{"formula": "SrMgPtZn2", "sg": "Imm2", "xc": "r²SCAN", "resistivity times mean free path along worst axis [×10⁻¹⁶ Ω m²]": 20.5}
{"formula": "Sr2Rh12Si7", "sg": "P-6", "xc": "r²SCAN", "resistivity times mean free path along worst axis [×10⁻¹⁶ Ω m²]": 42.3}